Task: estimate the HSE06+rVV10 on r2SCAN+rVV10 geometries result for Re adatom on substrate-free graphene with a V_2 (divacancy) defect (remark: not checked against measurements; leaving the opening costs more).
Answer: trans-sheet penetration energy barrier measured from the as-landed position 1.48 eV

Task: estimate the rev-vdW-DF2 on r2SCAN+rVV10 geometries result for one Ru adatom on freestanding perfect 1H-MoS2 monolayer with the in-plane lattice expanded by 6% biaxially (remark: not checked against measurements; may not be converged; a trap on the path costs more to leave; assumes that the spin changes freely).
Answer: trans-sheet penetration energy barrier measured from the as-landed position 0.23 eV

Q: What does HSE06+rVV10 on r2SCAN+rVV10 geometries give for single Co atom on freestanding 1H-MoTe2 monolayer with one Te vacancy in the top Te layer (remark: not checked against measurements; assumes that the spin changes freely)?
A: The through-sheet diffusion barrier from above, starting at the landing site is 2.08 eV and the energy barrier for penetration through the sheet from below, measured from the landing site is 0.22 eV.

Task: estimate the HSE06+rVV10 on r2SCAN+rVV10 geometries result for one Al atom on free-standing monolayer h-BN with a single B vacancy (remark: not checked against measurements; leaving the opening costs more).
Answer: trans-sheet penetration energy barrier measured from the as-landed position 0.28 eV